Relaxed structures from a DFT study of a neutral P atom on N's site in H-covered GaN(000-1)

They can include metastable forms and reference structures, such as a clean host or a free molecule. Learned potentials proposed many of the starting structures, and made any amorphous part.

A slab (Ga60H27N62P), relaxed in r2SCAN+rVV10 with the first 45 atoms held:
150
Lattice="11.0051 0 0 -5.5026 9.5307 0 0 0 27.5" pbc="T T F"
H 3.243 0.852 6
H 8.646 2.382 6
H -0.883 3.12 6
H -2.26 4.028 6
H 3.143 5.559 6
H 4.619 6.297 6
H 3.243 7.205 6
H -2.359 8.736 6
H -0.883 9.474 6
N 3.668 0 6.337
N -1.834 3.177 6.337
N 3.668 6.354 6.337
H 9.171 0 6.707
H 0.917 1.588 6.707
H 6.42 1.588 6.707
H 3.668 3.177 6.707
H 0.917 4.765 6.707
H 6.42 4.765 6.707
H -1.834 6.354 6.707
H -4.585 7.942 6.707
H 0.917 7.942 6.707
Ga 3.668 0 8.277
Ga 9.171 0 8.277
Ga 0.917 1.588 8.277
Ga 6.42 1.588 8.277
Ga -1.834 3.177 8.277
Ga 3.668 3.177 8.277
Ga 0.917 4.765 8.277
Ga 6.42 4.765 8.277
Ga -1.834 6.354 8.277
Ga 3.668 6.354 8.277
Ga -4.585 7.942 8.277
Ga 0.917 7.942 8.277
N 1.834 0 8.915
N 7.337 0 8.915
N -0.917 1.588 8.915
N 4.586 1.588 8.915
N 1.834 3.177 8.915
N 7.337 3.177 8.915
N -0.917 4.765 8.915
N 4.585 4.765 8.915
N -3.668 6.354 8.915
N 1.834 6.354 8.915
N -0.917 7.942 8.915
N 4.585 7.942 8.915
Ga 7.336 0 10.85
Ga -3.669 6.354 10.85
Ga 1.836 0.003 10.863
Ga -0.916 1.592 10.863
Ga 4.582 1.588 10.863
Ga 1.834 3.177 10.851
Ga 7.34 3.177 10.862
Ga -0.916 4.762 10.863
Ga 4.582 4.766 10.863
Ga 1.836 6.351 10.863
Ga -0.919 7.945 10.862
Ga 4.584 7.939 10.862
N 3.667 0.001 11.51
N 9.173 0.002 11.5
N 0.918 1.59 11.513
N 6.418 1.59 11.501
N -1.833 3.177 11.512
N 3.666 3.177 11.512
N 0.918 4.764 11.513
N 6.418 4.764 11.501
N -1.832 6.352 11.5
N 3.667 6.353 11.511
N -4.585 7.945 11.502
N 0.917 7.94 11.502
Ga 9.174 0.002 13.44
Ga 6.418 1.593 13.442
Ga 6.418 4.761 13.443
Ga -1.831 6.352 13.44
Ga -4.585 7.947 13.443
Ga 0.918 7.938 13.443
Ga 3.664 0.004 13.453
Ga 0.922 1.592 13.459
Ga -1.832 3.177 13.455
Ga 3.661 3.177 13.457
Ga 0.922 4.762 13.459
Ga 3.664 6.35 13.453
N 1.832 0.002 14.106
N 7.338 0.001 14.075
N -0.914 1.587 14.099
N 4.585 1.592 14.097
N 1.834 3.177 14.136
N 7.339 3.177 14.092
N -0.914 4.767 14.099
N 4.585 4.762 14.097
N -3.667 6.353 14.075
N 1.832 6.352 14.106
N -0.919 7.943 14.082
N 4.583 7.941 14.082
Ga 7.327 0.003 16.009
Ga -0.91 1.594 16.041
Ga 4.593 1.581 16.038
Ga 7.343 3.177 16.038
Ga -0.91 4.76 16.041
Ga 4.593 4.773 16.038
Ga 7.327 6.351 16.009
Ga 4.585 7.928 16.018
Ga -0.917 7.957 16.018
Ga 1.823 3.177 16.095
Ga 1.832 6.356 16.057
Ga -3.671 9.528 16.057
N 3.673 0.003 16.683
N 0.908 1.583 16.736
N 6.426 1.584 16.673
N -1.822 3.177 16.682
N 3.682 3.177 16.722
N 0.908 4.771 16.737
N 6.426 4.77 16.674
N -1.839 6.363 16.667
N 3.673 6.351 16.683
N 6.41 7.925 16.666
N 0.907 7.96 16.666
N 3.664 9.522 16.667
Ga 3.59 0 18.637
Ga 6.498 1.651 18.627
Ga 3.812 3.177 18.641
Ga 9.104 3.177 18.634
Ga 6.498 4.703 18.627
Ga -1.863 6.39 18.58
Ga 3.59 6.354 18.638
Ga 0.939 7.935 18.617
Ga -4.563 7.95 18.617
Ga 3.64 9.495 18.58
Ga 0.882 1.375 18.699
Ga 0.881 4.979 18.699
N 7.334 0.01 19.221
N 4.656 1.539 19.218
N 10.019 1.545 19.221
N -0.986 4.809 19.222
N 4.656 4.815 19.218
N 7.334 6.344 19.221
N 4.585 7.933 19.211
N -0.918 7.952 19.211
N 7.35 3.177 19.277
N 1.841 6.457 19.285
N -3.662 9.428 19.285
P 1.817 3.177 19.715
H 7.353 0 20.239
H 9.998 1.54 20.241
H 4.643 1.558 20.237
H -1.007 4.814 20.241
H 4.643 4.796 20.237
H -3.652 6.354 20.239
H -0.922 7.93 20.23
H 4.581 7.955 20.23
H 1.94 3.175 21.117

A slab (Ga60H27N62P), relaxed in r2SCAN+rVV10 with the first 45 atoms held:
150
Lattice="11.0051 0 0 -5.5026 9.5307 0 0 0 27.5" pbc="T T F"
H 3.243 0.852 6
H 8.646 2.382 6
H -0.883 3.12 6
H -2.26 4.028 6
H 3.143 5.559 6
H 4.619 6.297 6
H 3.243 7.205 6
H -2.359 8.736 6
H -0.883 9.474 6
N 3.668 0 6.337
N -1.834 3.177 6.337
N 3.668 6.354 6.337
H 9.171 0 6.707
H 0.917 1.588 6.707
H 6.42 1.588 6.707
H 3.668 3.177 6.707
H 0.917 4.765 6.707
H 6.42 4.765 6.707
H -1.834 6.354 6.707
H -4.585 7.942 6.707
H 0.917 7.942 6.707
Ga 3.668 0 8.277
Ga 9.171 0 8.277
Ga 0.917 1.588 8.277
Ga 6.42 1.588 8.277
Ga -1.834 3.177 8.277
Ga 3.668 3.177 8.277
Ga 0.917 4.765 8.277
Ga 6.42 4.765 8.277
Ga -1.834 6.354 8.277
Ga 3.668 6.354 8.277
Ga -4.585 7.942 8.277
Ga 0.917 7.942 8.277
N 1.834 0 8.915
N 7.337 0 8.915
N -0.917 1.588 8.915
N 4.586 1.588 8.915
N 1.834 3.177 8.915
N 7.337 3.177 8.915
N -0.917 4.765 8.915
N 4.585 4.765 8.915
N -3.668 6.354 8.915
N 1.834 6.354 8.915
N -0.917 7.942 8.915
N 4.585 7.942 8.915
Ga 1.837 0 10.862
Ga 7.337 0 10.851
Ga -0.917 1.59 10.862
Ga 4.583 1.585 10.862
Ga 1.834 3.176 10.85
Ga 7.339 3.177 10.862
Ga -0.918 4.763 10.863
Ga 4.584 4.768 10.863
Ga -3.668 6.355 10.85
Ga 1.837 6.354 10.862
Ga -0.919 7.945 10.862
Ga 4.585 7.94 10.862
N 3.666 0 11.514
N 9.173 0 11.505
N 0.918 1.586 11.509
N 6.418 1.589 11.503
N -1.833 3.176 11.509
N 3.669 3.176 11.505
N 0.917 4.765 11.503
N 6.42 4.766 11.503
N -1.834 6.355 11.505
N 3.669 6.355 11.509
N -4.585 7.945 11.509
N 0.915 7.941 11.503
Ga 9.175 0 13.447
Ga 6.419 1.589 13.446
Ga 3.666 3.173 13.447
Ga 0.918 4.765 13.446
Ga 6.421 4.766 13.446
Ga -1.836 6.357 13.447
Ga 0.916 7.941 13.446
Ga 3.664 0 13.457
Ga 0.92 1.584 13.452
Ga -1.834 3.176 13.451
Ga 3.668 6.355 13.451
Ga -4.583 7.947 13.452
N 1.834 0 14.122
N 7.34 0 14.083
N -0.913 1.588 14.1
N 4.584 1.586 14.1
N 1.833 3.174 14.098
N 7.336 3.177 14.089
N -0.918 4.768 14.084
N 4.584 4.762 14.084
N -3.67 6.357 14.098
N 1.834 6.354 14.089
N -0.919 7.945 14.1
N 4.59 7.943 14.1
Ga 7.331 0 16.021
Ga -0.912 1.597 16.041
Ga 4.591 1.58 16.041
Ga 1.824 3.177 16.04
Ga 7.337 3.177 16.035
Ga -0.914 4.761 16.022
Ga 4.589 4.77 16.022
Ga 1.834 6.354 16.035
Ga 7.326 6.354 16.04
Ga 4.591 7.934 16.041
Ga -0.912 7.951 16.041
Ga 1.834 0 16.073
N 3.67 0 16.728
N 9.172 0 16.677
N 0.917 1.59 16.728
N 6.422 1.581 16.674
N -1.829 3.183 16.674
N 3.667 3.176 16.677
N 0.91 4.764 16.675
N 6.412 4.768 16.674
N 3.674 6.348 16.674
N -1.835 6.355 16.677
N -4.586 7.941 16.728
N 0.92 7.95 16.674
Ga 9.17 0 18.593
Ga 6.487 1.656 18.629
Ga 3.669 3.177 18.593
Ga 9.077 3.201 18.629
Ga 6.445 4.673 18.629
Ga 0.943 4.858 18.63
Ga 3.576 6.329 18.629
Ga -1.834 6.353 18.593
Ga 0.985 7.874 18.63
Ga 3.683 0 18.681
Ga 0.91 1.601 18.681
Ga 6.413 7.93 18.681
N 7.339 0 19.216
N 4.639 1.619 19.208
N 10.034 1.619 19.208
N 1.834 3.239 19.208
N -0.918 4.767 19.215
N 4.585 4.763 19.216
N 7.336 6.292 19.208
N -0.864 7.911 19.208
N 4.532 7.912 19.208
N 7.336 3.176 19.281
N 1.835 6.354 19.28
P 1.835 0 20.018
H 7.355 0 20.235
H 4.62 1.633 20.227
H 10.031 1.596 20.227
H 1.856 3.229 20.227
H 4.577 4.75 20.235
H -0.926 4.78 20.234
H 7.359 6.301 20.227
H -0.883 7.897 20.227
H 4.529 7.935 20.227

A slab (Ga60H27N62P), relaxed in r2SCAN+rVV10 with the first 45 atoms held:
150
Lattice="11.0051 0 0 -5.5026 9.5307 0 0 0 27.5" pbc="T T F"
H 3.243 0.852 6
H 8.646 2.382 6
H -0.883 3.12 6
H -2.26 4.028 6
H 3.143 5.559 6
H 4.619 6.297 6
H 3.243 7.205 6
H -2.359 8.736 6
H -0.883 9.474 6
N 3.668 0 6.337
N -1.834 3.177 6.337
N 3.668 6.354 6.337
H 9.171 0 6.707
H 0.917 1.588 6.707
H 6.42 1.588 6.707
H 3.668 3.177 6.707
H 0.917 4.765 6.707
H 6.42 4.765 6.707
H -1.834 6.354 6.707
H -4.585 7.942 6.707
H 0.917 7.942 6.707
Ga 3.668 0 8.277
Ga 9.171 0 8.277
Ga 0.917 1.588 8.277
Ga 6.42 1.588 8.277
Ga -1.834 3.177 8.277
Ga 3.668 3.177 8.277
Ga 0.917 4.765 8.277
Ga 6.42 4.765 8.277
Ga -1.834 6.354 8.277
Ga 3.668 6.354 8.277
Ga -4.585 7.942 8.277
Ga 0.917 7.942 8.277
N 1.834 0 8.915
N 7.337 0 8.915
N -0.917 1.588 8.915
N 4.586 1.588 8.915
N 1.834 3.177 8.915
N 7.337 3.177 8.915
N -0.917 4.765 8.915
N 4.585 4.765 8.915
N -3.668 6.354 8.915
N 1.834 6.354 8.915
N -0.917 7.942 8.915
N 4.585 7.942 8.915
Ga 7.334 0.001 10.849
Ga -3.667 6.352 10.849
Ga 1.835 0.003 10.868
Ga -0.916 1.591 10.868
Ga 4.587 1.586 10.859
Ga 1.833 3.175 10.856
Ga 7.337 3.176 10.861
Ga -0.92 4.766 10.859
Ga 4.585 4.77 10.861
Ga 1.839 6.356 10.861
Ga -0.918 7.943 10.861
Ga 4.583 7.937 10.859
N 3.673 0 11.506
N 0.917 1.588 11.527
N 6.419 1.589 11.511
N -1.837 3.181 11.504
N 3.675 3.177 11.498
N 0.915 4.771 11.498
N 6.42 4.765 11.505
N -1.833 6.354 11.509
N 3.669 6.354 11.516
N 0.916 7.941 11.505
N 6.418 7.94 11.5
N 3.667 9.526 11.498
Ga 3.685 3.181 13.436
Ga 9.156 3.187 13.442
Ga 0.916 4.783 13.436
Ga 6.421 4.764 13.448
Ga 0.918 7.941 13.448
Ga 6.418 7.93 13.439
Ga -1.822 9.526 13.445
Ga 3.657 9.519 13.436
Ga 0.918 1.587 13.486
Ga 6.415 1.589 13.457
Ga -1.832 6.351 13.454
Ga 3.67 6.358 13.462
N 4.577 1.588 14.109
N 10.055 1.587 14.067
N 1.852 3.205 14.065
N 7.328 3.177 14.107
N -0.913 4.76 14.102
N 4.59 4.77 14.101
N -3.665 6.348 14.102
N 1.838 6.361 14.107
N -0.913 7.936 14.103
N 4.591 7.949 14.109
N -3.653 9.504 14.08
N 1.828 9.529 14.1
Ga 9.899 1.596 15.991
Ga 1.922 3.345 15.99
Ga -0.902 4.74 16.049
Ga 4.619 4.806 16.047
Ga 7.343 6.315 16.049
Ga -0.886 7.917 16.05
Ga -3.577 9.372 16.013
Ga 1.782 9.522 16.046
Ga 4.57 1.576 16.058
Ga 7.292 3.184 16.061
Ga 1.85 6.396 16.061
Ga 4.605 7.95 16.058
N 6.397 1.581 16.699
N 3.723 3.221 16.711
N 9.111 3.203 16.709
N 0.925 4.83 16.71
N 6.417 4.771 16.714
N -1.824 6.336 16.693
N 3.686 6.369 16.699
N 0.914 7.947 16.714
N 6.433 7.872 16.728
N -1.78 9.484 16.727
N 3.603 9.505 16.711
P 0.91 1.603 16.906
Ga 9.173 0.012 18.632
Ga 3.657 3.181 18.632
Ga -1.824 6.335 18.61
Ga 6.447 1.646 18.656
Ga 9.096 3.156 18.674
Ga 6.462 4.689 18.669
Ga 0.973 4.82 18.674
Ga 3.605 6.359 18.656
Ga 0.962 7.868 18.669
Ga -4.525 8.001 18.692
Ga -1.916 9.508 18.691
Ga 0.966 1.503 19.183
N 4.575 1.58 19.237
N -0.904 4.743 19.232
N 4.593 4.771 19.247
N -3.655 6.332 19.247
N -0.905 7.92 19.247
N 4.598 7.947 19.237
N 1.826 9.527 19.247
N 7.332 3.161 19.307
N 1.851 6.35 19.307
N 10.024 1.579 19.451
N 1.875 3.228 19.452
N -3.613 9.435 19.517
H 7.337 0.003 20.267
H 4.565 1.602 20.257
H -0.912 4.757 20.252
H 4.583 4.767 20.266
H -3.62 6.337 20.266
H -0.927 7.892 20.266
H 4.584 7.967 20.257
H 9.727 1.576 20.429
H 2.026 3.483 20.429

A slab (Ga60H27N62P), relaxed in r2SCAN+rVV10 with the first 45 atoms held:
150
Lattice="11.0051 0 0 -5.5026 9.5307 0 0 0 27.5" pbc="T T F"
H 3.243 0.852 6
H 8.646 2.382 6
H -0.883 3.12 6
H -2.26 4.028 6
H 3.143 5.559 6
H 4.619 6.297 6
H 3.243 7.205 6
H -2.359 8.736 6
H -0.883 9.474 6
N 3.668 0 6.337
N -1.834 3.177 6.337
N 3.668 6.354 6.337
H 9.171 0 6.707
H 0.917 1.588 6.707
H 6.42 1.588 6.707
H 3.668 3.177 6.707
H 0.917 4.765 6.707
H 6.42 4.765 6.707
H -1.834 6.354 6.707
H -4.585 7.942 6.707
H 0.917 7.942 6.707
Ga 3.668 0 8.277
Ga 9.171 0 8.277
Ga 0.917 1.588 8.277
Ga 6.42 1.588 8.277
Ga -1.834 3.177 8.277
Ga 3.668 3.177 8.277
Ga 0.917 4.765 8.277
Ga 6.42 4.765 8.277
Ga -1.834 6.354 8.277
Ga 3.668 6.354 8.277
Ga -4.585 7.942 8.277
Ga 0.917 7.942 8.277
N 1.834 0 8.915
N 7.337 0 8.915
N -0.917 1.588 8.915
N 4.586 1.588 8.915
N 1.834 3.177 8.915
N 7.337 3.177 8.915
N -0.917 4.765 8.915
N 4.585 4.765 8.915
N -3.668 6.354 8.915
N 1.834 6.354 8.915
N -0.917 7.942 8.915
N 4.585 7.942 8.915
Ga -3.669 6.356 10.849
Ga 1.834 9.529 10.849
Ga 4.583 1.589 10.869
Ga 10.085 1.592 10.861
Ga 1.837 3.177 10.856
Ga 7.341 3.177 10.859
Ga -0.92 4.762 10.861
Ga 4.583 4.765 10.869
Ga 1.836 6.356 10.859
Ga -0.917 7.944 10.861
Ga 4.586 7.941 10.861
Ga -3.667 9.529 10.859
N 9.172 0 11.501
N 0.914 1.584 11.5
N 6.423 1.589 11.5
N 3.669 3.177 11.529
N 9.17 3.177 11.515
N 0.914 4.77 11.5
N 6.423 4.765 11.5
N -1.833 6.354 11.501
N 3.666 6.357 11.506
N -4.585 7.944 11.509
N 0.917 7.94 11.509
N -1.836 9.527 11.506
Ga 9.171 0 13.441
Ga 0.908 1.578 13.44
Ga 6.434 1.586 13.44
Ga 0.908 4.776 13.44
Ga 6.434 4.768 13.44
Ga -1.834 6.354 13.441
Ga 3.664 6.367 13.445
Ga -1.839 9.517 13.445
Ga 3.668 3.177 13.489
Ga 9.163 3.177 13.459
Ga -4.581 7.95 13.454
Ga 0.921 7.935 13.454
N 1.838 0.007 14.114
N 4.601 1.562 14.078
N 10.08 1.586 14.097
N 1.803 3.177 14.076
N 7.328 3.177 14.114
N -0.925 4.767 14.097
N 4.601 4.792 14.078
N 1.838 6.347 14.114
N -3.663 6.36 14.096
N -0.914 7.933 14.097
N 4.589 7.951 14.097
N 1.84 9.524 14.096
Ga 4.688 1.412 16.005
Ga 10.048 1.588 16.041
Ga 1.63 3.177 16.004
Ga -0.957 4.766 16.041
Ga 4.688 4.942 16.005
Ga -3.648 6.388 16.04
Ga -0.897 7.908 16.041
Ga 4.606 7.977 16.041
Ga 1.854 9.496 16.04
Ga 1.844 0.017 16.072
Ga 7.317 3.177 16.072
Ga 1.844 6.337 16.072
N 9.171 0 16.705
N 6.474 1.535 16.716
N 0.844 1.568 16.716
N 9.16 3.177 16.694
N 0.844 4.785 16.716
N 6.474 4.819 16.716
N -1.834 6.354 16.705
N 3.688 6.428 16.716
N 0.923 7.933 16.694
N -4.58 7.951 16.694
N -1.815 9.457 16.716
P 3.668 3.177 16.897
Ga 9.171 0 18.618
Ga 9.083 3.177 18.647
Ga -1.834 6.354 18.618
Ga 0.961 7.866 18.647
Ga -4.541 8.018 18.648
Ga 3.608 0.004 18.679
Ga 0.95 1.538 18.679
Ga 6.447 1.642 18.679
Ga 6.447 4.712 18.679
Ga 0.95 4.816 18.679
Ga 3.608 6.35 18.679
Ga 3.668 3.177 19.149
N 10.076 1.595 19.246
N -0.929 4.759 19.246
N -3.668 6.367 19.246
N -0.906 7.935 19.246
N 4.597 7.95 19.246
N 1.835 9.517 19.246
N 1.84 0.011 19.286
N 7.325 3.177 19.286
N 1.84 6.343 19.286
N 4.627 1.517 19.452
N 1.752 3.177 19.452
N 4.627 4.837 19.452
H 10.049 1.585 20.265
H -0.956 4.769 20.265
H -3.646 6.386 20.266
H -0.901 7.907 20.265
H 4.602 7.978 20.265
H 1.857 9.498 20.266
H 4.751 1.302 20.441
H 1.504 3.177 20.442
H 4.751 5.052 20.441

A slab (Ga60H27N62P), relaxed in r2SCAN+rVV10 with the first 45 atoms held:
150
Lattice="11.0051 0 0 -5.5026 9.5307 0 0 0 27.5" pbc="T T F"
H 3.243 0.852 6
H 8.646 2.382 6
H -0.883 3.12 6
H -2.26 4.028 6
H 3.143 5.559 6
H 4.619 6.297 6
H 3.243 7.205 6
H -2.359 8.736 6
H -0.883 9.474 6
N 3.668 0 6.337
N -1.834 3.177 6.337
N 3.668 6.354 6.337
H 9.171 0 6.707
H 0.917 1.588 6.707
H 6.42 1.588 6.707
H 3.668 3.177 6.707
H 0.917 4.765 6.707
H 6.42 4.765 6.707
H -1.834 6.354 6.707
H -4.585 7.942 6.707
H 0.917 7.942 6.707
Ga 3.668 0 8.277
Ga 9.171 0 8.277
Ga 0.917 1.588 8.277
Ga 6.42 1.588 8.277
Ga -1.834 3.177 8.277
Ga 3.668 3.177 8.277
Ga 0.917 4.765 8.277
Ga 6.42 4.765 8.277
Ga -1.834 6.354 8.277
Ga 3.668 6.354 8.277
Ga -4.585 7.942 8.277
Ga 0.917 7.942 8.277
N 1.834 0 8.915
N 7.337 0 8.915
N -0.917 1.588 8.915
N 4.586 1.588 8.915
N 1.834 3.177 8.915
N 7.337 3.177 8.915
N -0.917 4.765 8.915
N 4.585 4.765 8.915
N -3.668 6.354 8.915
N 1.834 6.354 8.915
N -0.917 7.942 8.915
N 4.585 7.942 8.915
Ga 7.336 0 10.853
Ga 4.599 1.573 10.854
Ga 10.068 1.584 10.854
Ga 1.834 3.177 10.876
Ga 7.344 3.177 10.87
Ga -0.937 4.769 10.854
Ga 4.599 4.781 10.854
Ga -3.669 6.354 10.853
Ga 1.841 6.373 10.854
Ga -0.921 7.949 10.87
Ga 4.582 7.936 10.87
Ga -3.662 9.511 10.854
N 3.665 0.005 11.528
N 0.896 1.552 11.464
N 6.43 1.589 11.52
N -1.829 3.177 11.527
N 3.711 3.177 11.463
N 0.896 4.802 11.464
N 6.43 4.765 11.52
N 3.665 6.349 11.528
N -1.839 6.363 11.518
N 6.415 7.934 11.519
N 0.912 7.951 11.519
N 3.663 9.522 11.518
Ga 0.806 1.393 13.39
Ga 3.895 3.177 13.387
Ga 0.806 4.961 13.39
Ga 3.657 0.017 13.481
Ga 6.469 1.582 13.471
Ga -1.817 3.177 13.479
Ga 6.469 4.772 13.471
Ga 3.657 6.337 13.481
Ga -1.865 6.392 13.468
Ga 6.403 7.898 13.47
Ga 0.901 7.986 13.47
Ga 3.637 9.492 13.468
N 7.337 0 14.133
N 10.03 1.54 14.127
N 4.655 1.563 14.13
N 7.356 3.177 14.13
N -0.975 4.814 14.127
N 4.655 4.791 14.13
N -3.667 6.354 14.133
N 1.822 6.427 14.136
N 4.576 7.926 14.123
N -0.927 7.959 14.123
N -3.681 9.457 14.136
P 1.836 3.177 14.16
Ga 1.821 0.004 16.098
Ga 7.326 -0.001 16.074
Ga -0.904 1.588 16.078
Ga 4.592 1.594 16.084
Ga 7.345 3.177 16.086
Ga -0.904 4.766 16.078
Ga 4.592 4.76 16.084
Ga 1.821 6.35 16.098
Ga 7.326 6.355 16.074
Ga 4.586 7.925 16.07
Ga -0.917 7.96 16.07
Ga 1.821 3.177 16.366
N 3.668 0.011 16.729
N 6.423 1.584 16.731
N -1.815 3.177 16.724
N 6.423 4.77 16.731
N 3.668 6.343 16.729
N -1.836 6.361 16.725
N 6.411 7.933 16.733
N 0.909 7.952 16.734
N 3.666 9.523 16.725
N 0.886 1.554 16.839
N 3.712 3.177 16.84
N 0.886 4.8 16.839
Ga -1.832 6.355 18.641
Ga 3.671 9.529 18.641
Ga 3.595 0 18.691
Ga 6.465 1.653 18.687
Ga 9.101 3.177 18.684
Ga 6.465 4.701 18.686
Ga 3.596 6.354 18.691
Ga 0.96 7.881 18.689
Ga -4.543 8.004 18.689
Ga 0.944 1.494 18.787
Ga 3.705 3.177 18.752
Ga 0.944 4.86 18.787
N 7.34 0.002 19.268
N 4.606 1.564 19.316
N 10.071 1.588 19.311
N 1.836 3.177 19.334
N 7.342 3.177 19.323
N -0.935 4.766 19.311
N 4.606 4.79 19.316
N -3.666 6.352 19.268
N -0.91 7.942 19.265
N 4.592 7.942 19.265
N 1.853 6.382 19.376
N -3.65 9.503 19.376
H 4.625 1.528 20.334
H 9.993 1.576 20.328
H -1.012 4.778 20.327
H 4.625 4.826 20.334
H -3.645 6.355 20.287
H -0.926 7.927 20.284
H 4.577 7.958 20.285
H 1.858 9.529 20.287
H 1.849 3.177 20.355

A slab (Ga60H27N62P), relaxed in r2SCAN+rVV10 with the first 45 atoms held:
150
Lattice="11.0051 0 0 -5.5026 9.5307 0 0 0 27.5" pbc="T T F"
H 3.243 0.852 6
H 8.646 2.382 6
H -0.883 3.12 6
H -2.26 4.028 6
H 3.143 5.559 6
H 4.619 6.297 6
H 3.243 7.205 6
H -2.359 8.736 6
H -0.883 9.474 6
N 3.668 0 6.337
N -1.834 3.177 6.337
N 3.668 6.354 6.337
H 9.171 0 6.707
H 0.917 1.588 6.707
H 6.42 1.588 6.707
H 3.668 3.177 6.707
H 0.917 4.765 6.707
H 6.42 4.765 6.707
H -1.834 6.354 6.707
H -4.585 7.942 6.707
H 0.917 7.942 6.707
Ga 3.668 0 8.277
Ga 9.171 0 8.277
Ga 0.917 1.588 8.277
Ga 6.42 1.588 8.277
Ga -1.834 3.177 8.277
Ga 3.668 3.177 8.277
Ga 0.917 4.765 8.277
Ga 6.42 4.765 8.277
Ga -1.834 6.354 8.277
Ga 3.668 6.354 8.277
Ga -4.585 7.942 8.277
Ga 0.917 7.942 8.277
N 1.834 0 8.915
N 7.337 0 8.915
N -0.917 1.588 8.915
N 4.586 1.588 8.915
N 1.834 3.177 8.915
N 7.337 3.177 8.915
N -0.917 4.765 8.915
N 4.585 4.765 8.915
N -3.668 6.354 8.915
N 1.834 6.354 8.915
N -0.917 7.942 8.915
N 4.585 7.942 8.915
Ga 1.837 3.195 10.843
Ga 7.34 6.336 10.843
Ga 1.837 0 10.89
Ga 7.341 0 10.857
Ga 4.598 1.598 10.855
Ga 10.069 1.597 10.855
Ga 7.339 3.177 10.864
Ga -0.921 4.767 10.87
Ga 4.582 4.764 10.87
Ga 1.837 6.354 10.864
Ga -0.904 7.933 10.855
Ga 4.566 7.934 10.854
N 3.707 0 11.473
N 9.178 0 11.52
N 0.897 1.621 11.467
N 6.429 1.59 11.518
N -1.84 3.186 11.524
N 3.666 3.172 11.519
N 0.912 4.776 11.518
N 6.414 4.755 11.518
N 3.662 6.345 11.524
N -1.836 6.359 11.519
N 0.927 7.941 11.518
N 6.399 7.91 11.467
Ga 3.881 0 13.399
Ga 0.811 1.773 13.393
Ga 6.313 7.758 13.393
Ga 9.19 0 13.471
Ga 6.468 1.598 13.469
Ga 3.659 3.16 13.471
Ga 9.138 3.214 13.475
Ga 6.404 4.718 13.469
Ga 0.901 4.812 13.47
Ga 3.636 6.317 13.474
Ga -1.844 6.371 13.471
Ga 0.966 7.933 13.469
N 7.358 0 14.119
N 4.655 1.616 14.127
N 10.03 1.634 14.127
N 7.336 3.176 14.139
N 1.823 3.25 14.125
N 4.575 4.747 14.121
N -0.927 4.784 14.121
N 7.326 6.28 14.125
N 1.834 6.354 14.139
N -0.848 7.914 14.127
N 4.528 7.897 14.127
P 1.833 0 14.207
Ga 7.338 0 16.066
Ga -0.902 1.607 16.078
Ga 4.595 1.566 16.079
Ga 1.81 3.173 16.077
Ga 7.337 3.177 16.089
Ga -0.917 4.766 16.067
Ga 4.585 4.764 16.067
Ga 1.834 6.354 16.089
Ga 7.313 6.358 16.077
Ga 4.601 7.923 16.078
Ga -0.908 7.965 16.078
Ga 1.834 0 16.434
N 9.185 0 16.721
N 6.425 1.58 16.729
N -1.829 3.186 16.728
N 3.661 3.165 16.721
N 0.907 4.766 16.729
N 6.41 4.765 16.728
N 3.673 6.345 16.728
N -1.841 6.366 16.721
N 0.923 7.951 16.729
N 3.736 0 16.847
N 0.884 1.647 16.846
N 6.386 7.884 16.847
Ga 9.173 0 18.64
Ga 3.667 3.175 18.64
Ga -1.836 6.356 18.64
Ga 6.464 1.656 18.683
Ga 9.091 3.181 18.682
Ga 6.456 4.694 18.682
Ga 0.954 4.837 18.683
Ga 3.589 6.349 18.682
Ga 0.961 7.875 18.683
Ga 3.637 0 18.795
Ga 0.933 1.561 18.795
Ga -4.57 7.97 18.795
N 1.834 0 19.321
N 7.334 0 19.263
N 4.604 1.611 19.316
N 10.06 1.593 19.316
N 1.845 3.203 19.317
N 7.337 3.177 19.33
N -0.916 4.763 19.262
N 4.587 4.768 19.263
N 7.347 6.328 19.316
N 1.835 6.354 19.331
N -0.899 7.921 19.316
N 4.558 7.938 19.316
H 7.356 0 20.282
H 9.977 1.577 20.332
H 4.632 1.69 20.332
H 1.899 3.267 20.333
H 4.576 4.749 20.282
H -0.927 4.782 20.282
H -3.604 6.263 20.333
H -0.871 7.841 20.332
H 4.474 7.953 20.332
